## WPt5 [Cmmm]
WC results
DOS near EF (about ±0.2 eV): 0.920 states/eV per atom

## rhombohedral MgB (11-20) surface [R-3m, no. 166], thickness t = 7.8 Å
WC results
DOS near EF (about ±0.2 eV): 0.283 states/eV per atom

## orthorhombic TiNbMoCo [Imm2, no. 44]
PBEsol results
DOS near EF (about ±0.2 eV): 1.147 states/eV per atom
⟨vF⟩: 2.839 10⁵ m/s
Voigt–Reuss–Hill shear modulus: 64.24 GPa
VRH Young's modulus: 174.3 GPa
Poisson's ratio (Hill): 0.357
isotropic aggregate VP: 5.867 km s⁻¹

## CaNiPN, (100) slab, about 7 Å thick, orientation given in the ordered crystal's axes, with lead in place of the outermost calcium
PBEsol results
DOS near EF (about ±0.2 eV): 0.428 states/eV per atom

## tetragonal Hf8Al [I4/mmm, no. 139]
r2SCAN results
DOS near EF (about ±0.2 eV): 0.879 states/eV per atom

## orthorhombic CoGe (1 0 0) surface [Pnma, no. 62], thickness t = 13.4 Å
r2SCAN+rVV10 results
remark: doubtful: the cells may be in different spin or electronic states, so their differences needn't come from the stated change
DOS near EF (about ±0.2 eV): 0.459 states/eV per atom

## tetragonal RhGa4 (0 0 1) surface [P-42_1c, no. 114], thickness t = 13.0 Å
optB88-vdW results
DOS near EF (about ±0.2 eV): 0.305 states/eV per atom

## tetragonal BaIr2Sn2 [P4/nmm, no. 129]
PBEsol results
DOS near EF (about ±0.2 eV): 0.588 states/eV per atom
Voigt–Reuss–Hill shear modulus: 34.13 GPa
VRH Young's modulus: 92.72 GPa
C11: 148.6 GPa
C12: 85.19 GPa
C13: 90.19 GPa